Computed values

According to r²SCAN, a (110) slab of tetragonal Ga2SiSe (I-42d, No. 122) (film thickness 6.0 Å) has a computed smallest direct gap of 0.533 eV.

According to HSE06, the (100) surface of Mg3MoN4 (C2/m) (9.0 Å film) has a computed smallest direct gap of 3.497 eV.

At the HISS level, cubic HfFe2Ge (Fm-3m, No. 225) shows a computed smallest direct gap of 2.350 eV.

According to HSE06, a (001) film of CaTiF6 (about 8 Å thick, with Cl for the outermost F) has a computed smallest direct gap of 4.849 eV.

At the HSE06 level, a (100) slab of orthorhombic AgInSe2 (film thickness 3.7 Å) shows a computed smallest direct gap of 3.011 eV. In the lab, bulk AgInSe2 (I-42d) shows a band gap of 1.2 eV.

At the LDA level, tetragonal Cs2TlCl5 (I4mm, No. 107) shows a computed smallest direct gap of 2.440 eV.

At the r²SCAN level, a (11-20) slab of rhombohedral BaSrNCl (R3m, No. 160) (film thickness 7.9 Å) shows a computed smallest direct gap of 1.262 eV.

According to HISS+SOC, a (010) slab of monoclinic MgSbSe2I (C2/m, No. 12) (film thickness 6.1 Å) has a computed smallest direct gap of 1.301 eV.

According to HSE06+D3, a freestanding sheet of trigonal Sc2Se3 (P-3m1, No. 164) (layer count 3) has a computed smallest direct gap of 2.882 eV. Experimentally, bulk Sc2Se3 (Fddd) has a band gap of 2.13 eV.

At the HISS+SOC level, rhombohedral KLaS2 (R-3m, No. 166) shows a computed smallest direct gap of 4.170 eV.

At the r²SCAN level, a (001) slab of scheelite-type LuPO4 (film thickness 8.2 Å) shows a computed smallest direct gap of 5.658 eV. Experimentally, bulk LuPO4 (I41/amd) has a band gap of 8.27 eV (approximate).

According to HSE06, a (010) slab of monoclinic Pb4O2SBr2 (C2/m, No. 12) (film thickness 4.1 Å) has a computed smallest direct gap of 3.115 eV.